First-principles data

compound, symmetry, system, method, result
A15 Ti3Au, -, "niobium substituting for gold, 1 in 8", r2SCAN meta-GGA, cell parameter a 5.097 Å; average nearest-neighbor distance at the 12-coordinate dopant site 2.848 Å; change in average atomic volume 0.756 %
Mg3Pt12Ag, "P4/mmm, tetragonal", -, HISS, DOS near E_F (about ±0.4 eV) 0.584 states/eV per atom
Fe2CoB2, P4/mbm, "(101) surface, 7.6 Å film", DFT (PBEsol), work function Φ 4.7 eV
Ag2AlF5, "Immm, orthorhombic", -, r2SCAN meta-GGA, conduction-band effective mass 0.57 m₀